Computed values

Q: What does r2SCAN give for Y3Si5 on Si, Sc first, 1/3 Ga in plane 1, doped to 2.5 × 10²⁰ cm⁻³?
A: The electron barrier Φe is 0.355 eV, the Fermi level depth in the slab's bands is 0.00 eV and the log10 of ρc for the p-type contact is -8.56 Ω cm².

Q: What does PBE give for a (0001)-oriented Ba₇Cu₄S₄ surface (#164)?
A: The work function φ is 2.3 eV.

Q: What does r²SCAN give for the Heᵢ defect in C₅Ti₈ (#166)?
A: The He–host binding energy for a single guest atom is -2.54 eV, the lattice volume expansion due to a single helium interstitial is 4.2 Å³ and the change in total magnetic moment of the cell on adding one He atom is 0.00 μ_B.

Task: estimate the r2SCAN+rVV10 result for AsKZn (#129).
Answer: ΔHf -0.6 eV per atom

Q: What does PET-MAD give for a (001)-oriented AlSbZr surface (#129)?
A: The transition-state energy for H₂ dissociation (MLIP energies and geometries) is 1.48 eV, the adsorption energy of intact H₂ from a machine-learned potential, with geometries optimized by the same potential is -0.17 eV and the MLIP energy of adjacent coadsorbed H₂ fragments (MLIP-relaxed structures) is 0.60 eV.

Q: What does PBE give for the (011) surface of La2Sb (Pnnm) (remark: perhaps lowered by a distortion)?
A: The surface formation energy is 0.5 J/m^2.

Q: What does PBEsol give for GaN: GaN with 1 C, 1 Si and 2 H added, and 1 Ga removed, in charge state +2, structure 700ba7?
A: The energy difference ΔE with respect to the starting configuration is 0.02 eV.

Task: estimate the r²SCAN result for Cl₄MgZn (#82).
Answer: magnetic moment 0.0 μB per atom

Task: estimate the PBEsol result for HfO2: polar orthorhombic HfO2 with 1 La and 1 Zr added, and 2 Hf and 1 O removed, in charge state −2, structure fa7e35.
Answer: energy difference ΔE with respect to the starting configuration -0.47 eV

Q: What does PBE give for a (001)-oriented CsLa₄Sb₂ surface (#123)?
A: The surface formation energy is 0.1 J/m^2.

Task: estimate the r²SCAN result for a (010)-oriented H₃NiPr surface (#63).
Answer: surface formation energy 0.7 J/m^2

Q: What does r²SCAN give for PbIF (P4/nmm)?
A: The clamped-ion permittivity ε∞ computed with the r2SCAN functional is 5.48.